compound & symmetry & method & result & lab value \\
\hline
In$_{2}$ClI & Amm2 & GW (G₀W₀@PBE) & calculated smallest direct gap 2.044 eV & - \\
ilmenite-type ZnSiO3 & R-3 & DFT (r2SCAN) & density 5.242 g/cm³; mean distance to the nearest neighbour 1.811 Å; lattice constant a 4.748 Å; lattice constant c 13.77 Å; shortest distance from Zn to another atom 1.973 Å & density = 5.253 g/cm³ (ilmenite, X-ray density, powder X-ray diffraction), a = 4.746, c = 13.757 Å (ilmenite) \\